{"compound": "Re(0001) with 1.0 F per nm² on its terrace", "system": "etch step *ReF3 + *F → ReF4(g) (the Re is an adatom, and takes F from the terrace), 1.05 nm² cell", "method": "transition-state theory on r²SCAN+rVV10", "remark": "not checked against measurements; a higher saddle may lie on the way; the products lie above the transition state", "log10[k(25 °C)/s⁻¹] for crossing the barrier": -2.3, "log10[k(250 °C)/s⁻¹] for crossing the barrier": 4.2, "log10[k(600 °C)/s⁻¹] for crossing the barrier": 7.7}
{"compound": "gaseous Fe(PF3)3", "system": "name: tris(trifluorophosphine)iron", "method": "ωB97M-V without VV10//ωB97X-D3(BJ)", "permanent dipole moment [D]": 3.28}
{"compound": "an O vacancy near the interface of amorphous HfO2 on amorphous Al2O3", "system": "5.0 Å into the amorphous Al2O3 from interface 1, total charge 0, reaction: the O vacancy + H2 → 2 H on its cations", "method": "HSE06", "remark": "one path at one site in one model; may include a change elsewhere in the stack; not checked against measurements", "energy of the initial state with respect to the neutral site plus free H₂ [eV]": 2.84, "energy at the top of the minimum-energy path relative to the unreacted neutral site and isolated H₂ [eV]": 3.24, "energy of the reaction-path end point relative to the neutral site and H₂ at infinite separation [eV]": -0.25}
{"compound": "amorphous SiOₓ with x = 1.75 (modelled as Si40O70)", "system": "reaction Si-O + H2O → Si-OH + H-O of one molecule with one Si-O bond, at one 1.63 Å bond picked as typical, with the attacked Si bonded to 4 O, and the leaving O to 2 Si at an angle of 139° to the bond", "method": "r²SCAN on r²SCAN+rVV10 geometries", "remark": "the same calculation in r2SCAN+rVV10 missed its lab check on reaction energies; the glass is a bond-switching model; other bonds change too", "energy of the product minus that of the free molecule plus the empty glass [eV]": 0.87}
{"compound": "amorphous InGaZnO4", "system": "In atom (neighbours O at 2.16, 2.18, 2.23 and 2.24 Å; H at 1.85 Å; nearest metal Ga at 3.16 Å; 1.85 Å from the defect) at interstitial H (charge -1; as H on metal; nearest metals In at 1.8 Å, In at 1.9 Å, Ga at 3.1 Å, Ga at 3.2 Å and Zn at 3.4 Å)", "method": "HSE06 on r²SCAN geometries", "remark": "such values missed their lab check, which had only other elements; a learned potential made the glass; usually not the lowest form at this charge; includes a lasting rearrangement of the glass", "C_Q (e²qQ/h) of ¹¹⁵In [MHz]": -163, "quadrupolar asymmetry": 0.26}
{"compound": "β-tungsten monoboride", "method": "TASK", "remark": "not checked against measurements", "Sharvin conductance per unit area through the (111) plane [×10¹⁵ S/m²]": 1.04, "⟨G/A⟩ in the ballistic limit, averaged over all plane normals [×10¹⁵ S/m²]": 1.03}
{"compound": "diamond-cubic germanium", "space_group": "Fd-3m, no. 227", "system": "Hfᵢ migration, path: the lowest for long-range travel, charge +2", "method": "PBEsol", "remark": "the same calculation in r2SCAN missed its lab check", "lowest principal component of the activation elastic dipole tensor, transition state minus the orientation average of the ground state (positive if the crystal expands) [eV]": 4.8, "intermediate principal value of the saddle-point elastic dipole tensor relative to the orientation-averaged ground state (positive = expansive) [eV]": 5.4, "highest principal value of the activation elastic dipole tensor (saddle point minus orientation-averaged ground state, positive for expansion) [eV]": 5.4}
{"compound": "HZO (HfZrO₄)", "space_group": "P-1, no. 2", "system": "substitutional Na impurity at the Zr site, ordered alloy, under the most favorable growth conditions for the defect, Δμ_Na = -2.29 eV and Δμ_Zr = -9.04 eV relative to the elemental phases", "method": "r²SCAN with HSE06 band edges", "remark": "not checked against measurements", "energy of formation for net charge -1 with the electron chemical potential at the VBM [eV]": 6.02}